Within DFT (r2SCAN), ordered SrZr₀.₇₅Ti₀.₂₅O₃ [P-1, No. 2] (T = 300 K) is found to have a percentage contribution of four-phonon processes to the scattering of heat-carrying phonons of 19 and a percentage contribution of tunneling to thermal conductivity of 46. Within DFT (r2SCAN), thenardite (Na₂SO₄) (T = 300 K) is found to have a percentage contribution of four-phonon processes to the scattering of heat-carrying phonons of 18 and a percentage contribution of tunneling to thermal conductivity of 20. olivine-type ScLiSiO₄ (T = 300 K) was studied in DFT (r2SCAN), where its percentage contribution of four-phonon processes to the scattering of heat-carrying phonons equals 8. Within r²SCAN+U, Li₂MnS₂O₈ [P2₁/c, No. 14] (T = 300 K) is found to have a percentage contribution of four-phonon processes to the scattering of heat-carrying phonons of 14 and a percentage contribution of tunneling to thermal conductivity of 14. Within r²SCAN+rVV10, NiS₂C₂N₂ [C2/m, No. 12] (T = 300 K) is found to have a percentage contribution of four-phonon processes to the scattering of heat-carrying phonons of 12 and a percentage contribution of tunneling to thermal conductivity of 1. Within DFT (r2SCAN), V₄SnO₁₂ [C2, No. 5] (T = 300 K) is found to have a percentage contribution of four-phonon processes to the scattering of heat-carrying phonons of 13 and a percentage contribution of tunneling to thermal conductivity of 20. BaZn₂P₂O₈ [P2₁/c, No. 14] (T = 300 K) was studied in DFT (r2SCAN), where its percentage contribution of four-phonon processes to the scattering of heat-carrying phonons equals 7 and its percentage contribution of tunneling to thermal conductivity equals 21. Within DFT (r2SCAN), CuP₂O₆ [C2/c, No. 15] (T = 300 K) is found to have a percentage contribution of four-phonon processes to the scattering of heat-carrying phonons of 26 and a percentage contribution of tunneling to thermal conductivity of 31. Within DFT (r2SCAN), Cr2(CN2)3 [R-3c] (at 300 K) is found to have a percentage contribution of four-phonon processes to the scattering of heat-carrying phonons of 5 and a percentage contribution of tunneling to thermal conductivity of 1. Within r²SCAN+U, CuFe₂As₂O₁₀H₂ [P-1, No. 2] (T = 300 K) is found to have a percentage contribution of four-phonon processes to the scattering of heat-carrying phonons of 12 and a percentage contribution of tunneling to thermal conductivity of 7. P₂O₅ [Fdd2, No. 43] (T = 300 K) was studied in DFT (r2SCAN), where its percentage contribution of four-phonon processes to the scattering of heat-carrying phonons equals 6 and its percentage contribution of tunneling to thermal conductivity equals 8. Within DFT (r2SCAN), Ga₂Ca₃Si₃O₁₂ garnet (T = 600 K) is found to have a percentage contribution of four-phonon processes to the scattering of heat-carrying phonons of 6 and a percentage contribution of tunneling to thermal conductivity of 31. CaAgVO4 [Pnma] (at 300 K) was studied in DFT (r2SCAN), where its percentage contribution of four-phonon processes to the scattering of heat-carrying phonons equals 13 and its percentage contribution of tunneling to thermal conductivity equals 26. wesselsite (CuSrSi₄O₁₀) (T = 300 K) was studied in DFT (r2SCAN), where its percentage contribution of four-phonon processes to the scattering of heat-carrying phonons equals 13 and its percentage contribution of tunneling to thermal conductivity equals 39. Within r²SCAN+U, CsMnGa₂(PO₄)₃·2H₂O [C2/c, No. 15] (T = 300 K) is found to have a percentage contribution of four-phonon processes to the scattering of heat-carrying phonons of 10 and a percentage contribution of tunneling to thermal conductivity of 26. Within DFT (r2SCAN), CoSb3 [Im-3] (at 600 K) is found to have a percentage contribution of four-phonon processes to the scattering of heat-carrying phonons of 6 and a percentage contribution of tunneling to thermal conductivity of 3.